{"compound": "MgSnPAs", "space_group": "Cc", "method": "SevenNet-0+D3(BJ) (machine-learned potential)", "E_form [eV atom⁻¹]": -0.29}
{"compound": "Hf3O", "space_group": "R-3c", "method": "MACE-MPA-0 (machine-learned potential)", "E_form [eV atom⁻¹]": -1.44}